DFT results

## titanium diffusion along the Σ=13 (510)[001] symmetric tilt boundary of body-centred cubic Mo
PBEsol results
remark: the same calculation in r2SCAN missed its lab check
Ti_Mo–V_Mo pair migration barrier along [001]: 1.72 eV
Ti_Mo–V_Mo pair migration barrier along [1-50]: 3.26 eV
energy barrier for Ti interstitial or interstitialcy migration along [001]: 1.39 eV
energy barrier for Ti interstitial or interstitialcy migration along [1-50]: 4.12 eV